| crystal | symmetry | method | remark | result |
|---|---|---|---|---|
| MgPd₅Au₂ | I4/mmm | r2SCAN meta-GGA | - | shear modulus 52.0 GPa; Young's modulus 141 GPa; Poisson ratio 0.35; density 12.6 g/cm³; hydrostatic bulk modulus 160 GPa; universal anisotropy index 0.98 |
| La2Ni4Ga3Ge | P-4m2 | r2SCAN meta-GGA | - | permittivity at 633 nm (ε1) -6.2; permittivity at 633 nm (ε2) 16 |
| Rb₆PoO₆ | R-3 | r2SCAN shifted to the HSE06 gap | - | theoretical onset above band gap 0.50 eV; onset of direct absorption at 10 per μm 3.33 eV; direct absorption at 589 nm 0.00 per μm; efficiency of an ideal solar cell 0.5 μm thick by direct absorption 4.3 % |
| MgRh₃O₆ | P2/m | r2SCAN meta-GGA | metallic, and in good metals electrons carry most of the heat | bulk over shear modulus 2.82; longitudinal sound speed 6.89 km/s; transverse sound speed 3.38 km/s; mean sound speed 3.80 km/s; Debye temperature 510 K; minimum lattice thermal conductivity 1.5 W/(m K) |
| ZnBeSe₂ | Pmn2₁ | GW (G0W0@r2SCAN) | - | theoretical least direct gap 3.89 eV; quasiparticle weight at valence top 0.80; quasiparticle weight at conduction bottom 0.82; theoretical band gap with spin-orbit coupling 3.81 eV; theoretical least direct gap with spin-orbit coupling 3.81 eV |
| Ni3Ir | C2/m | r2SCAN meta-GGA | - | magnetisation 0.69 T; spin polarisation at Fermi level -48 % |
| SrAu4Ga2Al | R-3m | r2SCAN meta-GGA | - | states at Fermi level with spin-orbit coupling 0.29 per eV per atom |
| BiInTeS2 | P21/m | r2SCAN+rVV10 | - | electron effective mass 0.36 electron masses |